Simulation summary

* ordered Zr0.5Ti0.5N (P-6m2, #187): DFT (r2SCAN) volume 10.8 Å³ per atom